DFT results

HSE06+D3(BJ) gives C10H20MgO12 (space group No. 2) (external pressure of 1.5 GPa) a computed smallest direct gap of 4.197 eV and a hole mass (harmonic mean over directions) of 3.554 m_e.
DFT (PBEsol) gives CaZrN2 (space group P4/nmm) a volume of 16 Å³/atom.
DFT-LDA predicts that Bi2Te3 (space group No. 164) (+2% biaxial strain in (0001), no Poisson relaxation) has a mean electron mass of 0.10 m_e. When unstrained Bi2Te3 (tetradymite, R-3m) is measured, the electron mass is 0.58 m_e (density-of-states).
MACE-MPA-0 (machine-learned potential) predicts that Pb5Zn2Se2Te5 (space group No. 160) has a volume of 32 Å³/atom.
r2SCAN meta-GGA gives Mn3FeCo2Ni6 (space group No. 25) (-1% (001) biaxial strain) (remark: doubtful: it relaxed to a cell whose proportions differ from the given one's by over 8%) a volume of 11 Å³/atom.
SevenNet-l3i5 (machine-learned potential) predicts that Au3AsO6 (space group Cmmm) has a lowest optical phonon at the zone centre (negative if imaginary) of -297.6 cm⁻¹.
PET-MAD-S 1.6+D3(BJ) (machine-learned potential) predicts that GaSbO4 (space group P1) has a bulk modulus of 151 GPa.
rVV10 gives Cd2Pb4I11Br (space group Pm) a lowest optical phonon at the zone centre (negative if imaginary) of 13.97 cm⁻¹.
HSE06 hybrid DFT predicts that Ta2W3Mo2 (space group No. 166) (-1% (0001) biaxial strain) has a volume of 16 Å³/atom.
PET-MAD-S 1.6 (machine-learned potential) predicts that Sn6N6TeS2 (space group No. 162) has an elastic constant C44 of 25.94 GPa, a Poisson's ratio (Hill average) of 0.399, a longitudinal speed of sound in a polycrystal of 4.855 km/s, a transverse speed of sound in a polycrystal of 1.991 km/s and an elastic Debye temperature of 267.3 K.
DFT (PBEsol) gives Fe13Ge3 (space group Pm-3m) (+3% uniaxial strain along [111]) a density of states within about 0.4 eV of the Fermi level of 0.954 states/eV per atom, a spin polarisation near the Fermi level of -7.48 %, a largest spin moment on one atom of 2.496 μB and a uniaxial stress, positive in tension of 8.869 GPa.
HISS gives RaCrS2 (space group No. 129) (+1.5% (001) biaxial strain) a net moment of 1.0 μB/atom.
EAM (force field) predicts that Ti2Co3Cu2 (space group R3m) has an elastic constant C44 of 42.12 GPa, a Poisson's ratio (Hill average) of 0.350, a longitudinal speed of sound in a polycrystal of 4.983 km/s, a transverse speed of sound in a polycrystal of 2.393 km/s and an elastic Debye temperature of 337.8 K.
r2SCAN meta-GGA predicts that Fe7Ni (space group Pmmm) (-1.5% biaxial strain in the (001) plane) has a volume of 11 Å³/atom.
DFT (PBEsol) gives TaNbV2Se6 (space group No. 146) a density of states within about 0.2 eV of the Fermi level of 0.782 states/eV per atom and a spin polarisation near the Fermi level of 14.51 %.
DFT (PBEsol) gives La6SiPb2 (space group No. 38) a density of states within about 0.2 eV of the Fermi level of 0.927 states/eV per atom.
SCAN+rVV10 gives KAlTe2 (space group No. 71) a computed band gap of 1.4 eV.
DFT (PBEsol) predicts that MgTiFe4 (space group F-43m) (-0.5% uniaxial strain along [111]) (remark: doubtful) has an energy relative to the unstrained cell of 0.299 meV/atom and a uniaxial stress, positive in tension of -1.301 GPa.
DFT-LDA predicts that CaGa2Sb (space group No. 123) has a computed band gap of 0.0 eV.
MACE-MPA-0 (machine-learned potential) predicts that Lu4CO3 (space group No. 65) (-3% (001) biaxial strain) has an energy relative to the unstrained cell of 24.89 meV/atom and a mean in-plane stress, positive in tension of -10.94 GPa.
PET-OMat-S (machine-learned potential) predicts that HfAlN (space group No. 129) has a lowest optical phonon at the zone centre (negative if imaginary) of 116.2 cm⁻¹.
HSE06 hybrid DFT predicts that HfRh6Ga (space group No. 123) (remark: doubtful: it includes the strain energy of another functional's geometry) has an energy of formation of -0.7 eV/atom.
TPSS gives SrLaGaO4 (space group No. 107) a volume of 13 Å³/atom.
SG4 predicts that C4H12F4O2Te2Pb2 (space group No. 2) (external pressure of 4.5 GPa) has a mean electron mass of 0.76 m_e.
r2SCAN meta-GGA predicts that Sc2PdAl4Ge2 (space group No. 139) has a density of states within about 0.2 eV of the Fermi level of 0.335 states/eV per atom.
SevenNet-0 (machine-learned potential) gives Zn2HfSiO6 (space group No. 146) an energy of formation of -2.4 eV/atom.
PET-OMat-S (machine-learned potential) gives TiCr2TaC2 (space group No. 194) a lowest optical phonon at the zone centre (negative if imaginary) of -30.17 cm⁻¹.
PET-MAD-S 1.6 (machine-learned potential) predicts that AuTlI4 (space group No. 12) has a volume of 42 Å³/atom.
DFT (PBEsol) predicts that In3Al3As2Sb4 (space group No. 156) (remark: without LO-TO splitting) has a top optical phonon of 345 cm-1.
r2SCAN+D3(BJ) predicts that Sn4Ta4TeSe3 (space group No. 107) (+2% biaxial strain in (001), no Poisson relaxation) has a density of states within about 0.4 eV of the Fermi level of 0.381 states/eV per atom and a mean in-plane stress, positive in tension of 3.408 GPa.
PET-OMAD-S (machine-learned potential) gives δ′-Ti2N (space group No. 141) (+2.25% (110) biaxial strain) an energy relative to the unstrained cell of 11.02 meV/atom and a mean in-plane stress, positive in tension of 6.083 GPa.
DFT (PBEsol) predicts that Mn2FeSn3 (space group No. 65) has a volume of 18 Å³/atom.